Calculated properties

Formula & System & Functional & Remark & d_avg of the bonds involved in the stretching mode [Å] \\
\hline
amorphous SiO₂ with 4.1 OH/nm² & band of the Si-O stretch of OH bonded to Si (mixed with the motion of the slab's own bonds; one mode per cell) at the reacting site after the step O-H* + (O)2Hf(C5H5)(NMe2)* → (O)3Hf(C5H5)* + HNMe2 (earlier: HfCp(NMe2)3 binds at O-H and loses NMe2 as HNMe2, then the grafted group loses NMe2 as HNMe2 to another O-H), cell area 1.5 nm² & DFT-PBEsol & one small patch, and a learned potential made the glass; the product may have lower forms & 1.623 \\